Simulation summary

## Al13Ti5Hf2 [Pmmm], compare: mixture
RPBE results
GGA-RPBE energy gap: 0.00 eV

## full-Heusler Pd2YSb, compare: mixture
RPBE results
GGA-RPBE energy gap: 0.00 eV

## Y8N7 [Fm-3m], compare: mixture
RPBE results
GGA-RPBE energy gap: 0.00 eV

## PtGa [P213], compare: structure
RPBE results
GGA-RPBE energy gap: 0.00 eV
observed: band gap 0 eV (B20, a metal, no gap)

## Ac3Au2Si2 [Immm], compare: mixture
RPBE results
GGA-RPBE energy gap: 0.00 eV

## Rh3Ge7 [Im-3m], compare: mixture
RPBE results
GGA-RPBE energy gap: 0.00 eV